Simulation summary

Task: estimate the r²SCAN+rVV10 result for Ca-Hf co-doped wurtzite AlN with 8.33% Ca and 8.33% Hf on the cation sites ((0001) growth plane, 0% biaxial strain, one quasi-random Al40Ca4Hf4N48 simulation cell, free of domain walls) (remark: not checked against measurements).
Answer: e33 1.73 C/m², e31 -0.65 C/m², e15 -0.35 C/m² and clamped-film piezoelectric coefficient e31,f -1.35 C/m²

Task: estimate the r²SCAN+rVV10 result for the CF3COOH/cubic TaN(100) adsorption system (bare surface, distorted) (adsorbed without dissociation, 0.65/nm²) (remark: this method missed its lab check; the thin slab distorts; the surface is metastable, as it has a lower form).
Answer: adsorption energy, negative when adsorption is favourable -2.66 eV

Q: What does binary-encounter-Bethe (BEB) theory on Hartree-Fock orbitals with an ωB97M-V threshold give for gaseous Me2O (name: dimethyl ether)?
A: The peak value of the total electron ionisation cross-section Q_ion is 7.26 Å².

Task: estimate the r²SCAN+rVV10 result for O3 adsorbate on a bare β-Mo2N(001) slab (adsorbed without dissociation, 0.69/nm²) (remark: the surface is metastable, as it has a lower form; at best metastable, as a reacted form is lower in r2SCAN+rVV10).
Answer: shortest adsorbate–surface O–Mo distance 2.13 angstrom and largest change in O-O bond length on adsorption 0.179 angstrom

Q: What does a collision-limit estimate on r²SCAN-D4//PBE0-D3(BJ) give for the gas-phase reaction SiCl(NMe2)3 → Si(NMe2)3 + Cl (remark: not checked against measurements)?
A: The upper limit of log10 k∞ (k∞ in s⁻¹) at 200 °C is -35.8, the upper limit of log10 k∞ (k∞ in s⁻¹) at 300 °C is -26.6 and the upper limit of log10 k∞ (k∞ in s⁻¹) at 400 °C is -20.1.

Task: estimate the HSE06 on r²SCAN+rVV10 geometries result for the polar Pca2₁ phase of ZrO2 with 3.12 cat.% Mg and compensating vacancies on 1.56% of O sites ((001) thin film, in-plane biaxial strain -1%, one Zr31MgO63 quasirandom supercell, homogeneous ferroelectric switching along the Pbcm path in which O²⁻ penetrates the cation planes).
Answer: calculated bandgap (at the transition state) 4.9 eV

Q: What does r2SCAN give for a substitutional nitrogen impurity (N_O) in an amorphous oxide of Ga and Zn in the atomic ratio 1:2 (charge 0, with N bonded to Ga at 1.88 Å, Zn at 1.94 Å, Zn at 2.03 Å, Zn at 2.06 Å) (remark: a learned potential made the glass)?
A: The Bader charge on that N atom is -1.23 e.

Q: What does PBEsol on HSE06 geometries give for a P interstitial in InP (charge +2, spin 1/2, about C3v symmetry, nucleus: P with 4 In at 2.56 to 2.57 Å, 3.19 Å from the atom with the most spin) (remark: this charge is never the stable one; the isotropic part lacks core polarization; in a test radical the isotropic part was over 25% off the all-electron value)?
A: The A_iso(³¹P) is 80.9 MHz and the axial hyperfine parameter b of phosphorus-31 (with A∥ = a + 2b) is 3.52 MHz.